Calculated properties

Q: What does r²SCAN give for Cu2CdGeS4 (I-42m)?
A: The Cu-projected mean phonon frequency is 112 1/cm, the Cd-projected mean phonon frequency is 97 1/cm, the Ge-projected mean phonon frequency is 203 1/cm and the S-projected mean phonon frequency is 269 1/cm.

Q: What does r²SCAN give for D019 yttrium trialuminide?
A: The plasma energy ħω_p is 4.5 eV, the root-mean-square Fermi velocity is 0.68 ×10⁶ m/s, the logarithmic average phonon frequency ω_log is 23 meV, the Allen–Dynes root-mean-square phonon frequency ω2 is 28 meV, the λ⟨ω²⟩ is 210 meV² and the phonon energy at which the cumulative electron-phonon coupling λ(ω) reaches half its total is 26 meV.